r2SCAN meta-GGA run on W4Os8GaSn3 (#139) finished: calculated band gap = 0.00 eV
r2SCAN meta-GGA run on Ba2IrNiO6 (Fm-3m) finished: largest spin moment on one atom = 1.734 μB
SCAN run on Ge5Si11 (#8), neutral Ge vacancy (V_Ge) (site 4 of 5), in the germanium-rich limit, using a cell of 32 atoms (remark: doubtful: it includes the strain energy of another functional's geometry) finished: defect formation energy = 3.15 eV
HSE06 hybrid DFT run on V2ZnN (11-20) (#166), 8.6 Å slab finished: calculated band gap = 0.00 eV
r2SCAN meta-GGA run on CaGaAlS4 (#15), Sn substituting for Ga (Sn_Ga), on 1 of 6 sublattice sites finished: lattice constant a = 7.535 Å, lattice constant b = 11.35 Å, lattice constant c = 7.573 Å, mean distance from the doped site to its 4 nearest neighbours = 2.569 Å, change in volume per atom = 1.548 %
r2SCAN meta-GGA run on C11b Cr2Al, Zr substituting for Al (Zr_Al), on 1 of 9 sublattice sites finished: density of states within about 0.4 eV of the Fermi level = 0.721 states/eV per atom
r2SCAN meta-GGA run on Mg9LaSc2 (#12), neutral Mg vacancy (V_Mg) (10-fold site), calculated in a cell of 36 atoms finished: mean outward shift of the defect site's first shell of neighbours = -0.053 Å, largest shift of a host atom = 0.364 Å
DFT (PBEsol) run on ZrSiC2 (P3m1), neutral Si vacancy, 36-atom cell, from the pure elements finished: defect formation energy = 6.44 eV
r²SCAN+rVV10 run on La6Al7 (#166) finished: calculated band gap = 0.00 eV
DFT (PBEsol) run on In5Sn6 (C2/m), (110) surface, 10.8 Å film finished: density of states within about 0.2 eV of the Fermi level = 0.449 states/eV per atom
DFT (PBEsol) run on Sc2AgGa (#123) finished: density of states within about 0.2 eV of the Fermi level = 0.712 states/eV per atom, mean Fermi velocity = 3.277 10⁵ m/s, shear modulus (Hill average) = 39.10 GPa, Young's modulus (Hill average) = 102.3 GPa, elastic constant C11 = 118.3 GPa, elastic constant C12 = 64.99 GPa
r2SCAN meta-GGA run on YHfP2 (11-20) (#166), 5.7 Å slab finished: work function = 3.76 eV